Simulation summary

r2SCAN+rVV10 predicts that an antipolar o-HfO2 (011) film (Pbca, freestanding, 8 cation layers thick) (indexed on a 10.0 × 5.2 × 5.0 Å cell, with 6 H2O taken up on each face per 72 Å² cell) (remark: this method missed its lab check) has a surface energy (mean of both faces, relative to the crystal and free H2O at 0 K) of -0.09 J/m^2 and a [E(slab + n H2O) − E(bare slab) − n E(H2O)]/n of -1.715 eV.
ωB97M-V/SMD//B3LYP-D4 gives the Si(SiH3)F2-SiH3 + HO2⁻ reaction in water (Si–Si bond oxidation, silicon cluster model) (1 further explicit water, etchant at 1 mol/L, multistep oxidation) (remark: this method missed its lab check; with so few waters the separated reactants lie too high, so the etchant seems too reactive) an Eel(reactant complex) − Eel(separated reactants) of -33.0 kJ/mol, a relative electronic energy of the first intermediate (adduct, separated reactants = 0) of -51.3 kJ/mol, an electronic energy of the second transition state relative to the separated reactants (Si-O forms and Si-O breaks) of -50.8 kJ/mol, an electronic energy of the second intermediate relative to the separated reactants (with the bond whole) of -64.0 kJ/mol, an electronic energy of the third transition state relative to the separated reactants (Si-O forms and Si-O breaks) of -50.2 kJ/mol and an electronic energy ΔE of the third reaction intermediate (adduct) measured from the separated reactants of -116.3 kJ/mol.
ωB97M-V//ωB97X-D3(BJ) gives gaseous Zr(OMe)3(PH3) (name: trimethoxo(phosphine)zirconium) (remark: not checked against measurements) an AEA (anion consists of loosely bound fragments) of 0.28 eV.
harmonic transition-state theory on r2SCAN+rVV10//rev-vdW-DF2 gives NbI5(ads) → NbI4(ads) + I(ads) on NbSi2(10-12) (Si termination, H precoverage 9.8 nm⁻²) (1.53 nm² cell) (remark: the same calculation in rev-vdW-DF2 missed its lab check on clean surfaces' barriers; the surface itself rearranges; the layer rearranges into a higher form than its reference, and a lower one may exist; may be too fast, as any rise to the separated fragments isn't counted) a base-10 logarithm of the forward reaction rate constant in s⁻¹ at 200 °C of 10.5, a base-10 logarithm of the forward reaction rate constant in s⁻¹ at 300 °C of 10.8 and a base-10 logarithm of the forward reaction rate constant in s⁻¹ at 400 °C of 11.1.
r2SCAN+rVV10 predicts that the etch step (*Si)2(*SiF)SiF + F(g) → (*Si)2SiF2 + *SiF (F• breaking the Si-Si dimer bond; doped with As; As in place of a subsurface Si, two bonds from the site) on F-terminated Si(100)-(2×1), one F per dimer atom (1.18 nm² cell) has a d_Si-F (new bond, product) of 1.58 angstrom.
HSE06 ΔSCF on r2SCAN+rVV10 geometries predicts that a C atom (in C2H5Zn; bonded to 2 H, C and Zn) of reacted ZnEt2 (split into C2H5Zn (on Ga and O) and C2H5 (on Ga)) on clean β-Ga2O3(010) surface (coverage 0.73 per nm²) (remark: not checked against measurements; the surface is metastable, as it has a lower form; other products may be lower) has a carbon 1s core-level binding energy shift relative to C with 2 H, C and Zn neighbours in gaseous diethylzinc of 1.31 eV.
a mean-field microkinetic model on rev-vdW-DF2 (worse than guessing on published processes) predicts that thermal atomic layer deposition of NiSi on the Ni/Si-terminated NiSi(010) surface (axes b < a < c) using Ni(allyl)Cp followed by Si2H6 (doses: 10 Pa for 2 s then 100 Pa for 10 s, with 5 s purges) (remark: this model missed its lab check; growth from the precursor alone may be false; the precursor already loosens a ligand as it lands; the model has no sink for the precursor's carbon, so any that stays limits growth; saturation is unsure, as dense layers rebuild the surface; no growth of NiSi, with solid C favoured; that may be false, as this functional puts deposition too far uphill; a gap in growth may be false, as a full layer can jam in the model) has a net Ni loading per cycle at T = 400 °C of 0.00 atoms/nm² and a net Si loading per cycle at T = 400 °C of 0.00 atoms/nm².
r2SCAN gives a Zn atom (bonded to 4 O; 3.50 Å from the defect) at an O vacancy holding one H (charge -1; as H on metal; the missing O was bonded to 1 In, 1 Ga and 1 Zn; nearest metals Ga at 1.5 Å, Zn at 1.9 Å, In at 2.0 Å, Zn at 3.4 Å and Zn at 3.7 Å) in amorphous In-Ga-Zn-O (In:Ga:Zn = 2:1:2) (remark: not checked against measurements; a learned potential made the glass; it may ionize in a larger cell; metals trap two of the electrons, and in HSE06 such forms are almost never as stable as charge +1; without the cell's charged background, about 0.2 eV higher per unit of positive charge; with the core hole its sign may differ) an initial-state ΔBE(Zn 1s) vs. the Zn mean in the defect-free film of 0.26 eV and a defect-induced initial-state shift in the Zn 1s binding energy of the same atom of 0.15 eV.